Simulation summary

monoclinic HfO2 (P21/c), Mg on Hf's site next to W on Hf's site, charge -2, spin 1, about C1 symmetry, nucleus: W with 7 O at 1.96 to 2.22 Å, part of the defect and with the most spin | HSE06 | N↑ − N↓ in the atom's Voronoi cell: 1.501 electrons | local s-channel spin population (PAW-sphere projection): 0.072 electrons | net p-electron spin within the atom's projector augmented-wave sphere: 0.005 electrons | integrated d spin density inside the atomic PAW sphere: 1.425 electrons | atomic f spin population ρf (PAW sphere): 0.001 electrons
4H-carborundum (P6_3mc, No. 186), point defect Pt(i), 4H polytype, charge -1, spin 1/2, about C1 symmetry, nucleus: Si with 4 C at 1.87 to 1.90 Å and 1 Si at 2.54 Å, 2.54 Å from the atom with the most spin | HSE06 | N↑ − N↓ in the atom's Voronoi cell: 0.044 electrons | local s-channel spin population (PAW-sphere projection): 0.003 electrons | integrated d spin density inside the atomic PAW sphere: 0.012 electrons